{"formula": "Bi3SbGa2Te9", "sg": "Cm", "case": "two-dimensional crystal, 1 ML", "xc": "MS1", "calculated Eg [eV]": 0.4}
{"formula": "Zr2AuZn", "sg": "P4/mmm", "case": "(110) surface, 6.6 Å film", "xc": "DFT (PBEsol)", "calculated Eg [eV]": 0.0}